{"formula": "Mg3Sb2", "sg": "Ia-3", "case": "(110) surface", "xc": "r2SCAN meta-GGA", "E_surf [J m⁻²]": 0.5}
{"formula": "MgAl3SiP5", "sg": "C222", "case": "(011)-oriented surface", "xc": "r2SCAN+rVV10", "E_surf [J m⁻²]": 1.1}
{"formula": "AgCdAuGeTe4", "sg": "I-4", "case": "(112)-oriented surface", "xc": "r2SCAN meta-GGA", "E_surf [J m⁻²]": 0.3}
{"formula": "ScAlTeO6", "sg": "P42nm", "case": "(101) surface", "xc": "r2SCAN meta-GGA", "E_surf [J m⁻²]": 1.5}
{"formula": "NaPrFeAlO6", "sg": "P21/m", "case": "(111) surface", "xc": "r2SCAN meta-GGA", "E_surf [J m⁻²]": 1.2}
{"formula": "LiAgHg2CdTe4", "sg": "P-42m", "case": "(110)-oriented surface", "xc": "r2SCAN+rVV10", "E_surf [J m⁻²]": 0.3}
{"formula": "NaLaRh2O6", "sg": "Pmn2_1", "case": "(111)-oriented surface", "xc": "r2SCAN meta-GGA", "E_surf [J m⁻²]": 1.4}
{"formula": "Cs4Te3S3", "sg": "P21", "case": "(001) surface", "xc": "r2SCAN+rVV10", "E_surf [J m⁻²]": 0.3}
{"formula": "WO3 (tungstic oxide)", "sg": "P2_12_12_1", "case": "(100)-oriented surface", "xc": "r2SCAN meta-GGA", "remark": "may be polar", "E_surf [J m⁻²]": 2.3}
{"formula": "Zn4Sb2Te3", "sg": "P222_1", "case": "(011)-oriented surface", "xc": "r2SCAN+rVV10", "remark": "may be polar", "E_surf [J m⁻²]": 0.5}
{"formula": "Sr2ZrGeO6", "sg": "Fm-3m", "case": "(311)-oriented surface", "xc": "r2SCAN meta-GGA", "E_surf [J m⁻²]": 1.4}
{"formula": "GaAl4As5", "sg": "R3m", "case": "(11-26)-oriented surface", "xc": "r2SCAN meta-GGA", "remark": "may be polar", "E_surf [J m⁻²]": 1.0}
{"formula": "ZrIrIn", "sg": "P-62m", "case": "(10-11)-oriented surface", "xc": "r2SCAN meta-GGA", "E_surf [J m⁻²]": 1.6}
{"formula": "Hf3GeO8", "sg": "I-42m", "case": "(100) surface", "xc": "r2SCAN meta-GGA", "E_surf [J m⁻²]": 1.7}
{"formula": "Y5ZnSb4", "sg": "I4/m", "case": "(001)-oriented surface", "xc": "r2SCAN meta-GGA", "E_surf [J m⁻²]": 0.6}
{"formula": "Ag2AuPSe4", "sg": "Pmn2_1", "case": "(010)-oriented surface", "xc": "r2SCAN meta-GGA", "E_surf [J m⁻²]": 0.1}
{"formula": "La2CuFeO6", "sg": "R-3", "case": "(10-14) surface", "xc": "r2SCAN meta-GGA", "E_surf [J m⁻²]": 1.1}
{"formula": "Hf3TiNi4Ge4", "sg": "I-42m", "case": "(100)-oriented surface, no spin", "xc": "r2SCAN meta-GGA", "E_surf [J m⁻²]": 2.2}
{"formula": "Ti10CuGa2Sb5", "sg": "Cm", "case": "(001)-oriented surface", "xc": "r2SCAN+rVV10", "E_surf [J m⁻²]": 1.6}
{"formula": "Mo8BS16Cl3", "sg": "R32", "case": "(0001)-oriented surface", "xc": "r2SCAN+rVV10", "E_surf [J m⁻²]": 0.1}
{"formula": "tetragonal chromium monoboride", "case": "(114)-oriented surface, no spin", "xc": "DFT (PBEsol)", "E_surf [J m⁻²]": 3.6}
{"formula": "rutile vanadium dioxide", "sg": "P4_2/mnm", "case": "(110)-oriented surface", "xc": "r2SCAN meta-GGA", "E_surf [J m⁻²]": 0.3}
{"formula": "Sr3LaO4", "sg": "Pm-3m", "case": "(100)-oriented surface", "xc": "r2SCAN meta-GGA", "E_surf [J m⁻²]": 0.6}
{"formula": "CdZnP4", "sg": "Pna21", "case": "(210) surface", "xc": "r2SCAN meta-GGA", "E_surf [J m⁻²]": 0.6}